First-principles data

r²SCAN predicts that MgZnPb₂As₄ [I4̄, no. 82] (remark: without LO-TO splitting) has a highest phonon wavenumber at q = 0 (without LO–TO splitting) of 302 cm⁻¹.
vdW-DF-C09 gives Ir₂SOCl₂ [Pm, no. 6] a calculated band gap of 0.98 eV.
HSE gives B2 rhodium aluminide (-1% biaxial strain in the (111) plane) a calculated band gap of 0.00 eV.
PET-OMat-S (machine-learned potential) predicts that LaTaC₂ [R3̄m, no. 166] has an elastic stiffness constant C44 of 119.8 GPa, a Poisson's ratio (Hill) of 0.241, a polycrystalline longitudinal sound velocity of 5.765 km s⁻¹, a shear sound speed (polycrystalline) of 3.369 km s⁻¹ and a Debye temperature from elastic constants of 454.7 K.
LDA gives copper monosulfide (CuS) [Pmmn, no. 59] a lowest Γ-point phonon frequency excluding acoustic modes (imaginary reported as negative) of 144.7 cm⁻¹.
r2SCAN-L gives Cs₂Ag₂Cd₂Te₃Se [C2, no. 5] an E_form of -0.73 eV/atom.
r2SCAN+D3(BJ) predicts that chlorine (Cl) [Cmce, no. 64] (at 4 GPa) has a lowest Γ-point phonon frequency excluding acoustic modes (imaginary reported as negative) of 66.91 cm⁻¹.
LDA predicts that LiSnN [P6₃mc, no. 186] (remark: doubtful: it includes the strain energy of another functional's geometry) has an E_form of -0.38 eV/atom.